First-principles data

crystal & functional & calculated least direct gap [eV] \\
\hline
rock-salt YbS & B3LYP & 1.76 \\